{"compound": "hexagonal SiC", "space_group": "P6₃mc", "system": "scandium replacing silicon at the carbon-core 90° Shockley partial basal dislocation, 4H polytype, Burgers vector 1/3⟨1-100⟩, line along ⟨11-20⟩, glide plane (0001), core structure: glide set, with the double-period reconstruction, one defect per 12.3 Å of line", "method": "r2SCAN meta-GGA", "nearest-neighbor distance of Sc in bulk, q = -1 [Å]": 2.11, "net charge on the scandium atom from Löwdin population analysis, for the bulk defect with total charge -1 [e]": 1.06}